Computed values

Crystal, System, Theory, Remark, top zone-centre optical mode [cm-1]
B27 TiSi, under biaxial strain of +1.6% in the (100) plane, vdW-DF2, without LO-TO splitting, 399